DFT results

| Crystal | System | Method | Remark | Ideal coercive field from the steepest point of the switching energy profile, forward [MV/cm] | Intrinsic E<sub>c</sub> from the steepest slope of the path (backward) [MV/cm] |
|---|---|---|---|---|---|
| cation-codoped polar orthorhombic HfO<sub>2</sub> containing Ba (6.25% of cation sites) and Mo (6.25% of cation sites) | fully relaxed at zero stress, one Hf<sub>28</sub>Ba<sub>2</sub>Mo<sub>2</sub>O<sub>64</sub> special quasirandom structure, uniform switching path that exchanges the polar and spacer layers | DFT-PBEsol | the same calculation in r2SCAN+rVV10 missed its lab check; real films switch at far lower fields | 4.7 | 8.9 |